Computed values

r2SCAN run on MgAl3PTe4 (P1), neutral Mg vacancy finished: ΔM_tot per vacancy = 2 μ_B
r²SCAN+rVV10 run on WTe2 (Pmn21), neutral Te vacancy finished: ΔM_tot per vacancy = 0.00 μ_B
r2SCAN run on La8ScTi3Ru4O24 (P-1), neutral O vacancy finished: ΔM_tot per vacancy = -0.09 μ_B
r2SCAN run on TlAcW2O8 (I-4), neutral Tl vacancy finished: ΔM_tot per vacancy = 1 μ_B
r2SCAN run on hexagonal Mo2GeC (P6_3/mmc, No. 194), neutral vacancy on the Ge sublattice (V_Ge) finished: ΔM_tot per vacancy = 0.00 μ_B
r2SCAN run on HfTi2VO6 (R3), neutral O vacancy finished: ΔM_tot per vacancy = 0.00 μ_B
r2SCAN run on monoclinic Zn3HfZr5N9 (Cm, No. 8), neutral vacancy on the Zn sublattice (V_Zn) finished: ΔM_tot per vacancy = 0.00 μ_B
r2SCAN run on monoclinic CoRuSi2 (P2_1, No. 4), neutral vacancy on the Co sublattice (V_Co) finished: ΔM_tot per vacancy = 1.9 μ_B
r2SCAN run on monoclinic Cd2Zn2PSeSBr (P2_1, No. 4), neutral vacancy on the Cd sublattice (V_Cd) finished: ΔM_tot per vacancy = 0.00 μ_B
r2SCAN run on orthorhombic Ag2BiCuAl4O12 (Immm, No. 71), neutral vacancy on the O sublattice (V_O) finished: ΔM_tot per vacancy = 2 μ_B
r2SCAN run on monoclinic V6O13 (C2/m, No. 12), neutral vacancy on the O sublattice (v_O) finished: ΔM_tot per vacancy = 2 μ_B
r2SCAN run on triclinic Ta3AsO10 (P1, No. 1), neutral vacancy on the O sublattice (V_O) finished: ΔM_tot per vacancy = 0.00 μ_B
r2SCAN run on tetragonal ordered In0.5Ga0.5As (I-42d, No. 122), neutral vacancy on the In sublattice (V_In) finished: ΔM_tot per vacancy = 1.6 μ_B
r2SCAN run on tetragonal CuRhVO6 (P-42_1m, No. 113), neutral vacancy on the O sublattice (v_O) finished: ΔM_tot per vacancy = 0.47 μ_B
r2SCAN run on orthorhombic MgTiO3 (Ibca, No. 73), neutral vacancy on the O sublattice (V_O) (remark: unsure) finished: ΔM_tot per vacancy = 0.00 μ_B
r2SCAN run on trigonal SrLa2Al3O9 (P-3m1, No. 164), neutral vacancy on the O sublattice (V_O) finished: ΔM_tot per vacancy = -3.89 μ_B